First-principles data

| crystal | symmetry | system | theory | electron work function [eV] | lab value |
|---|---|---|---|---|---|
| trigonal VS₂ | P3̄m1, trigonal | freestanding sheet, 2 layers | DFT-LDA | 5.76 | - |
| LiPd | - | thin film exposing the (112̄0) face, about 10 Å thick | DFT (PBE) | 3.41 | - |
| orthorhombic PtPdGeSi(100) slab | Pmn2₁, orthorhombic | 5.4 Å film | SCAN | 4.79 | - |
| bcc Mo(001) slab | - | 15.8 Å film | DFT (PBE) | 3.84 | work function 4.53 eV (bcc, single crystal, (001) face) |